Formula, Space group, Case, Method, Remark, Result
Σ73 (981)[-111] symmetric tilt grain boundary in bcc Mo, -, -, r²SCAN, -, shortest Mo-Mo contact 2.45 Å
tetragonal BaPd2P2, "P4/mmm, no. 123", geometry optimized at the r²SCAN level, r²SCAN + spin-orbit coupling + Boltzmann transport with a constant mean free path, the same calculation in r2SCAN missed its lab check; so anisotropic that a polycrystal's value can lie far from the mean, apparent carrier conc. n_Hall at 295 K (from magnitude of avg. RH) 3.46 ×10²² cm⁻³; μH(295 K) per nm of mean free path 0.812 cm² V⁻¹ s⁻¹
a-InGaZnO (In:Ga:Zn = 2:1:3), -, "O atom (bonded to 2 In, 1 Ga and 1 Zn; 3.19 Å from the defect) at interstitial H (charge -1; as a hydroxyl; nearest metals Zn at 2.4 Å, Zn at 2.5 Å, In at 2.6 Å, In at 2.6 Å and In at 2.7 Å)", HSE06 on r²SCAN geometries, "such values missed their lab check; a learned potential made the glass; metals trap two of the electrons, and in HSE06 such forms are almost never as stable as charge +1; includes a lasting rearrangement of the glass", C_Q(¹⁷O) 2.63 MHz
α-quartz silicon(IV) oxide, "P3221, no. 154", "complex of the hydrogen interstitial and the fluorine interstitial, total spin moment of 1 μB in the -1 charge state and 0 μB in the -2 charge state", HISS, one charge is never the lowest (negative U); the pair isn't bound at some charges; this method missed its lab check, transition level ε(1-/2-) measured from the VBM 6.09 eV; transition level ε(1-/2-) measured down from the CBM 2.88 eV
cubic La3TlC, "Pm-3m, no. 221", geometry optimized at the r²SCAN level, r²SCAN + spin-orbit coupling + Boltzmann transport with a constant mean free path, the same calculation in r2SCAN missed its lab check, apparent carrier conc. n_Hall at 295 K (from magnitude of avg. RH) 1.10 ×10²² cm⁻³; μH(295 K) per nm of mean free path 1.56 cm² V⁻¹ s⁻¹
the gas-phase ion-pair formation e⁻ + GeCl2(NMe3) → GeCl2⁻ + NMe3⁺ + e⁻, -, -, PBE0-D3(BJ)//ωB97X-D3(BJ), not checked against measurements, thermochemical threshold at 0 K 7.24 eV
5-layer WS2 with AbA CaC AcA CaC AbA stacking, -, "atomic planes listed from the bottom, A/B/C for anions and a/b/c for cations", r²SCAN+rVV10, -, fixed lattice constant (a = a_monolayer) 3.173 Å
surface reaction CH3C(O)2CHC(CH2)O* + O* ⟶ CH3C(O)2CHC(CH)O* + OH* on the Ru(10-11) slab, -, -, r²SCAN+rVV10//rev-vdW-DF2, "the same calculation in rev-vdW-DF2 missed its lab check; close to its periodic image, so may depend on the cell's size", E_act vs. separately adsorbed reactants 1.61 eV
dissociation of adsorbed SiHCl into SiH* and Cl* on Si-terminated t-MoSi2(112) (tetragonal), -, -, harmonic transition-state theory on RPBE//rev-vdW-DF2, -, lg(k_fwd/s⁻¹) at 200 °C 9.5; lg(k_fwd/s⁻¹) at 300 °C 10.0; lg(k_fwd/s⁻¹) at 400 °C 10.4
reaction cyclo[C(CHCH)CCCHCH]* → cyclo[C(CH)CCCHCH]* + CH* on Si-terminated NiSi2(111), -, -, harmonic transition-state theory on r²SCAN+rVV10//rev-vdW-DF2, the same calculation in rev-vdW-DF2 missed its lab check on barriers; the surface itself rearranges, "lg(k_fwd/s⁻¹) at 200 °C -7.6; lg(k_fwd/s⁻¹) at 300 °C -4.2; lg(k_fwd/s⁻¹) at 400 °C -1.8; log₁₀(k_−1/s⁻¹), reverse step, per site with θ = 1 for each reacting adsorbate, T = 300 °C 9.2"
gaseous AlMe2⁺, -, "singlet, cation of: dimethylaluminium", ωB97X-D3(BJ), -, zero-point energy 1.943 eV
zinc-blende Si0.5Ge0.5, "F-43m, no. 216", "migration of the tantalum interstitial, an ordered alloy, path: the lowest for long-range travel, charge 0", HSE, a change of spin could lower the barrier; not checked against measurements, "migration barrier Em 2.20 eV; ΔVm (> 0 if the migration barrier rises under compression) 14.1 Å³; ∂Em/∂ε_biax in the (001) plane, tensile strain positive -97 meV/%; minimum strain derivative of the migration barrier over orientations, uniaxial stress along [110] (tensile strain positive) -47 meV/%; highest change in migration barrier per unit tensile strain over all orientations, uniaxial stress along [110] -46 meV/%"